Computed values

Compound, Space group, Method, Superconducting critical temperature T_c from the isotropic Eliashberg equations [K]
Al₅Si, "Cmmm, No. 65", isotropic Eliashberg theory in r2SCAN, 4.3
Nb₃B₂, "P4/mbm, No. 127", isotropic Eliashberg theory in r2SCAN, 0.0